At the GGA-PBE level, TiZrHf2O8 [Cmm2, #35] (uniaxial [100] strain of -3%, laterally clamped) shows an avg. NN distance r_NN of 2.002 Å, a shortest Hf nearest-neighbour distance of 2.019 Å and a maximum first-shell Hf–neighbour separation r_max of 2.111 Å.

At the GGA-PBEsol level, LiLaTe2O8 [I-4] shows a crystal density of 5.490 g/cm^3, an avg. NN distance r_NN of 1.948 Å, an a-axis lattice constant of 5.319 Å, a lattice parameter c of 11.31 Å and an average Te-site bond length (4 nearest neighbors) of 1.848 Å.

According to r²SCAN, orthorhombic CrYO3 (biaxial ε_∥ = +2%, (100) plane) (remark: not the ground state; doubtful) has a reciprocal of the direction-averaged inverse hole effective mass of 2.671 m_e.

At the LDA (VWN) level, ordered InCl0.75Br0.25 [P4/mmm, #123] shows a computed energy gap of 0.74 eV.